When an isolated Ca⁰–Cs⁰ atom pair (screened-to-unscreened ratio of the internuclear potential, for the lowest state found) is calculated with scalar-relativistic r2SCAN (remark: not checked against measurements), the screening function Φ(R = 1.2 Å) is 0.00716, the screening function Φ(R = 1.3 Å) is 0.00557, the screening function Φ(R = 1.4 Å) is 0.00436, the screening function Φ(R = 1.5 Å) is 0.00339, the screening function Φ(R = 1.6 Å) is 0.00265 and the screening function Φ(R = 1.8 Å) is 0.00163.